| Compound | Space group | System | Method | Result |
|---|---|---|---|---|
| Ti<sub>2</sub>CuAl<sub>3</sub>(10-10) surface | P6<sub>3</sub>/mmc, #194 | 4.4 Å thick layer | r²SCAN+D3(BJ) | mean density of states in a window of roughly ±0.2 eV centred on E<sub>F</sub> 0.798 states/eV per atom; near-E<sub>F</sub> spin polarization 0.28 %; maximum local spin moment 0.866 Bohr magnetons |
| Y<sub>3</sub>Au<sub>2</sub>Ga(110) surface | P4/mmm, #123 | 7.5 Å thick layer | SG4 | workfunction 3.36 eV |
| Al<sub>2</sub>TaNbO<sub>8</sub> | P2, #3 | - | MACE-MPA-0+D3(BJ) (machine-learned potential) | ΔH<sub>f</sub> -3.04 eV atom⁻¹ |
| TiPdAu2 | Pmmn | (100) surface, 4.7 Å film | r2SCAN | mean density of states in a window of roughly ±0.2 eV centred on E<sub>F</sub> 0.607 states/eV per atom |